formula, space group, system, theory, avg. NN distance rNN [Å], film thickness measured between the outermost atomic centers [Å], smallest interatomic separation [Å]
(0001) hexagonal CoNi3 surface, P6_3/mmc, 6.0 Å thin film, GGA-PBEsol, 2.416, 3.947, 2.410
(1 0 0) tetragonal K4IrO4 surface, I4/m, 7.8 Å thin film, GGA-PBEsol, 2.234, 7.877, 1.899